According to HSE06 on r²SCAN geometries, cadmium replacing silicon at the Shockley partial of 90° character in Si (Fd-3m) (Burgers vector 1/6⟨112⟩, line along ⟨110⟩, glide plane (111), core structure: glide set, with the double-period reconstruction, one defect per 15.4 Å of line) (remark: not checked against measurements) has a charge transition level ε(-1/-2) in the bulk, relative to the VBM of 0.83 eV.

According to r²SCAN+rVV10, the antipolar Pbca phase of ZrO2 with Y substituted on 12.5% of the cation sites and 3.12% of the O sites vacant for charge compensation (in-plane cell vectors of the polar phase's (111) plane scaled by 0% biaxial strain, own orientation of lowest energy, one special quasi-random Zr28Y4O62 cell) has a volume per cation site of 34.43 Å³ and a mean in-plane stress (tensile positive) of -0.3 GPa.

At the r²SCAN on HSE06 geometries level, the Hf_Al–Li_Al center in AlN (charge +1, spin 1, about Cs symmetry, nucleus: Al with 4 N at 1.87 to 1.91 Å, 1.91 Å from the atom with the most spin, mean of 2 alike) shows a ²⁷Al nuclear quadrupole coupling constant (NQCC) of 5.93 MHz and a net spin within the atom's Voronoi cell of -0.001 electrons.

At the rev-vdW-DF2 level, atomic nitrogen adsorbed on the clean (0001) facet of Re (0.95/nm² coverage) shows a d_min(N_ads-Re_surf) of 1.96 Å.

At the LAK on r²SCAN geometries level, Tl-substituted 4H-SiC (P63mc, dopant concentration 7.6×10²⁰ cm⁻³, 1.56% of Si positions) (uncharged dopants in a regular array, each on a hexagonal site next to 4 carbon atoms, r2SCAN lattice as before doping, 3m symmetry at the dopant, SOC ignored) (remark: not checked against measurements; another form is close in energy, and other methods may prefer it; the valence band edge is ill-defined) shows a calculated mean in-gap impurity-band position ⟨E_IB⟩ − E_VBM (minority spin) of 0.21 eV, a calculated low-energy edge of the spin-minority impurity band (IB) in the forbidden gap, measured from the VB top of 0.00 eV, a calculated upper limit of the minority-spin band of impurity gap states above the valence-band maximum (VBM) of 0.41 eV, an occupation of the minority-spin impurity band in the band gap of 50 %, a Tl-projected weight of the in-gap impurity band (minority spin) of 15 % and a fraction of the minority-spin in-gap impurity band localized on the nearest neighbors of Tl of 32 %.

According to harmonic transition-state theory on r²SCAN+rVV10//rev-vdW-DF2, the reaction SiH2SiH2* → 2 SiH2* on Ni-terminated δ-Ni2Si(100) (axes b < a < c) precovered with 13.4 Si per nm² (1.05 nm² surface supercell) (remark: the same calculation in rev-vdW-DF2 missed its lab check on clean surfaces' barriers; the barrier may be too high, as the path starts above the reactants' lowest state; the saddle has no imaginary mode on a rigid slab) has a log10(k_rev/s⁻¹) at 300 °C, per site at unit coverages of 2.5.

According to r²SCAN molecular dynamics, one impact of a neutral 25 eV He atom on bare W(100) (incident along the normal, on a line that passes 1.21 Å from W at the top and 1.58 Å from W at the top, slab at 0 K, at the moment of the greatest force on the projectile) (remark: one trajectory, not a mean) has a net force on the projectile of 64.0 eV/Å, a projectile–nearest W distance of 1.09 Å and a projectile's kinetic energy of 1.15 eV.

According to rev-vdW-DF2, Ni/Si-terminated NiSi(010) with N in a subsurface interstitial position (with b < a < c, 10.4 N/nm² adsorbed layer (6 per cell), its most weakly bound atom at the lowest-energy site at depths up to 2.15 Å, the rest of the layer staying on the surface) (remark: a host atom moved far off its site; metastable, as a structure with a displaced host atom lies lower) has a height of N relative to the top atomic plane of the clean surface of -1.66 Å, a shortest N–Si distance of 1.82 Å, a shortest N–Ni distance of 2.00 Å, a distance from N to its nearest N neighbor in the adlayer of 2.56 Å and a Bader charge on N of -1.98 e.

At the rev-vdW-DF2 level, an ordered monolayer of the thiol C7H8S (R-SH → RS* + ½ H2, R = benzyl) on clean NiAl(110) surface (molecular coverage 4.33 nm⁻², 2 per periodic cell) (remark: this kind of calculation missed its lab check; such tilts were far too large) shows an avg. tail tilt vs. surface normal of 30 °.

According to HSE06, diffusion of oxygen-site sulfur via oxygen vacancies in theta-Al2O3 (path: the lowest for long-range travel along one line, charge 0) (remark: not checked against measurements) has a migration barrier of 4.17 eV, a volume of migration, defined as +∂E_m/∂p of 5.8 Å³, a ∂E_m/∂ε_biax in the (001) plane, tensile strain positive of -193 meV/% and a strain derivative of the migration barrier for uniaxial stress along [100] (tensile strain positive) of -30 meV/%.

According to harmonic transition-state theory on RPBE//rev-vdW-DF2, H2O2(ads) → OOH(ads) + H(ads) on Mo(110) at a N(CH3)2 precoverage of 4.5 nm⁻² (1.12 nm² surface supercell) (remark: the path may rise further; only an estimate, as no saddle converged; further bonds break past the saddle; the reactant is unbound in this method, so this means little) has a 200 °C forward rate constant, log10(k/s⁻¹) of 9.9, a 300 °C forward rate constant, log10(k/s⁻¹) of 10.3 and a 400 °C forward rate constant, log10(k/s⁻¹) of 10.6.

According to transition-state theory on HSE06-D3(BJ)//r²SCAN+rVV10 with a CCSD(T) cluster correction, the reaction (O)2Si(OEt)2* + H2O → (O)2Si(OH)(OEt)* + EtOH (co-reactant's ligand exchange; following O-H* + Si(OEt)4 → O-Si(OEt)3* + EtOH and then O-H* + O-Si(OEt)3* → (O)2Si(OEt)2* + EtOH; the grafted Si is bonded to two O of the surface) on non-crystalline SiO2 bearing 4.1 surface OH groups per nm² (1.45 nm² surface cell) (remark: r2SCAN+rVV10 missed its lab check on barriers; one patch of a glass that a learned potential made) has a log10(r/s⁻¹) per free site from the gas at 1 Torr and 100 °C of -12.0, a log10(r/s⁻¹) per free site from the gas at 1 Torr and 200 °C of -9.3, a log10(r/s⁻¹) per free site from the gas at 1 Torr and 300 °C of -7.6, a log10(r/s⁻¹) per free site from the gas at 1 Torr and 400 °C of -6.4, a lg(k/s⁻¹) for passage over the barrier from the adsorbed state at 100 °C of -7.5 and a lg(k/s⁻¹) for passage over the barrier from the adsorbed state at 200 °C of -3.7.

At the r2SCAN level, an O atom (bonded to 3 Ga; 2.74 Å from the defect) at interstitial H (charge -1; as a hydroxyl; nearest metals Ga at 2.4 Å, Ga at 2.5 Å, Ga at 2.8 Å, Ga at 3.0 Å and Ga at 3.0 Å) in non-crystalline Ga2O3 (remark: not checked against measurements; a learned potential made the glass; metals trap two of the electrons; includes a lasting rearrangement of the glass; without the cell's charged background, about 0.2 eV higher per unit of positive charge; with the core hole its sign may differ) shows an initial-state oxygen 1s core-electron binding energy minus its mean value in the film without defects of 0.06 eV and an initial-state contribution to the O 1s binding energy shift, referenced to the same atom with no defect present of -0.45 eV.

According to r2SCAN, F segregated at the Σ5 (310)[001] symmetric tilt grain boundary in bcc Ta (most favorable interstitial site, 1 solute per 1.04 nm² of boundary) (remark: this method missed its lab check) has a segregation energy with respect to the interstitial solute in bulk Ta (negative if bound) of -1.05 eV.

At the r2SCAN level, migration of the gallium interstitial in AlAs (path: the lowest for long-range travel, charge +1) (remark: not checked against measurements) shows a ΔP_min, lowest principal value of the transition-state elastic dipole tensor less the orientational average of the ground-state one (P > 0 for expansion) of -3.6 eV, an intermediate principal value of the saddle-point elastic dipole tensor relative to the orientation-averaged ground state (positive = expansive) of 0.5 eV and a largest eigenvalue of ΔP_ij = P_ij(saddle) − ⟨P_ij(ground state)⟩ averaged over orientations (positive for lattice expansion) of 15.1 eV.

At the ωB97M-V//ωB97X-D3(BJ) level, the Co(CO)3···CH3OH precursor complex on the gas-phase oxidative-addition pathway to CoH(CH3O)(CO)3 (spin multiplicity 2) (remark: not checked against measurements) shows a H_rel (298 K, separated reactants as zero) of -34.2 kJ mol⁻¹.

According to PBEsol, perovskite CaTiO3 with 2 Na for Ca and 2 Nb for Ti in 8 formula units (one quasi-random cell, stress-free, space group P1, pseudocubic axes a ≤ b ≤ c, single domain at 0 K and fixed strain) (remark: the same calculation in r2SCAN+rVV10 missed its lab check; the perovskite cell's tilts and polarity may come from its cation order; the cell is polar, so this may be a frozen ferroelectric's response; r2SCAN+rVV10 overestimates undoped CaTiO3's permittivity) has a lowest eigenvalue of ε(0) of 67.0, a middle principal value of the diagonalised static permittivity tensor of 142 and an ε_static (largest eigenvalue) of 178.

According to PBEsol ΔSCF on r²SCAN+rVV10 geometries, a C atom (bonded to H and 2 C, and to Ta of the surface; C-C 1.38 to 1.46 Å, C-surface Ta 2.74 Å; one of 2 alike) of intact adsorbed CoCp2 on clean (100) facet of the cubic polymorph of TaN (distorted structure) (adsorption density 0.65 nm⁻²) (remark: not checked against measurements; the thin slab distorts; the surface is metastable, as it has a lower form; partly dissociated, with a bond stretched by over 18%; the slab is probably too thin, so it may be 0.4 eV off) has a C 1s BE shift from C with 4 bonded H neighbors in CH4 vapor (WF of the adsorbate-free surface added) of -2.82 eV.

According to r²SCAN ΔSCF on r²SCAN+rVV10 geometries, a surface O atom (bonded to 3 Zn, and to In of the adsorbate; level with the adsorbate-free surface's top heavy atom; one of 2 alike) beside the adsorbed product of the step O-H* + O-InMe2* → (O)2InMe* + CH4 (earlier: InMe3 binds at O-H and loses Me as CH4) on hydroxylated (0001) surface of wurtzite ZnO with 5.6 bridging OH groups per nm² (adsorption density 0.92 nm⁻²) (remark: its lab check passed, but had no case like this; the slab has an unscreened polarization field; the slab's own field lowers the top's lines by roughly 0.2 eV against the substrate's; the product may have lower forms) has an O 1s core ionization energy (relative to the vacuum level of the surface with no adsorbate, calibrated using one experimental peak) of 532.28 eV, a ΔBE(O 1s) vs. the substrate peak of -1.00 eV and an initial-state O 1s chemical shift referenced to the substrate signal of -0.86 eV.

According to r²SCAN+rVV10//rev-vdW-DF2, SiH3CH3 adsorbed on Si-terminated C54-TiSi2(111) precovered with 10.3 CH3 per nm² (1.36 nm² cell) (remark: the same calculation in rev-vdW-DF2 missed its lab check on clean surfaces; the surface itself rearranges; the layer rearranges into a lower form than its reference; the layer has a lower arrangement that the search missed; may include a further rebuilding of the surface) has an E_ads (negative if bound) of -0.26 eV.

According to harmonic transition-state theory on optB88-vdW//rev-vdW-DF2, the reaction RhCl(CO)2* → RhCl(CO)* + CO* on Rh(211) precovered with 5.6 Cl per nm² (1.07 nm² cell) (remark: the same calculation in rev-vdW-DF2 missed its lab check on clean surfaces' barriers; the layer rearranges into a higher form than its reference, and a lower one may exist; may be too fast, as any rise to the separated fragments isn't counted) has a 200 °C forward rate constant, log10(k/s⁻¹) of 7.9, a 300 °C forward rate constant, log10(k/s⁻¹) of 8.8 and a 400 °C forward rate constant, log10(k/s⁻¹) of 9.3.

According to r2SCAN, interstitial nickel at the 90° Shockley partial with an indium core in InP (F-43m) (Burgers vector 1/6⟨112⟩, line along ⟨110⟩, glide plane (111), core structure: glide set, with the double-period reconstruction, one defect per 16.7 Å of line) has a distance between nickel and its closest atom in the bulk, charge +1 of 2.27 Å, a Löwdin charge of Ni in the bulk, charge state +1 of 0.66 e and a Hirshfeld moment on the Ni atom in the bulk crystal (q = +1) of 0.64 μB.

At the HSE06-D3(BJ)//r²SCAN+rVV10 level, the reaction O-H* + Ti(OiPr)4 → O-Ti(OiPr)3* + iPrOH (first ligand exchange) on hydroxylated monoclinic HfO2(-111) with 2.3 terminal OH, 2.3 bridging OH and 2.3 H2O per nm² (surface cell area 1.31 nm²) (remark: not checked against measurements) shows an adsorption energy before reaction, E(adsorbed) − E(separated) of -2.36 eV, an E(separated products) − E(separated reactants) of -2.00 eV, a reaction energy ΔE, separated reactants → separated products, at the most favorable site found of -2.41 eV and a reaction energy excluding product desorption (separated reactants to adsorbed products) of -1.89 eV.

At the ωB97X-D3(BJ) level, gaseous Mg(OiPr)2 (name: diisopropoxomagnesium) shows a zero-point vibrational energy of 5.351 eV.